r²SCAN gives La on Mg's site in MgZn3Se4 (space group P-43m) (an ordered alloy) a shortest La–Se separation, defect charge +1 of 2.83 Å and a Δr(La) from the lattice site, q = +1 of 0.04 Å.